SrPt2InSb [P2_1/m] by DFT (PBEsol) → calculated band gap 0.00 eV